Computed values

According to PET-OMat-S (machine-learned potential), InGa2AlSb4 (space group P1) (P1 order with 80% unlike pairs) has an E$_f$ of -0.13 eV per atom.